DFT results

Calculations on cubic Mg2Hg2OF6 (No. 227) with r²SCAN yield an electronic band gap at the r2SCAN level without SOC of 1.71 eV.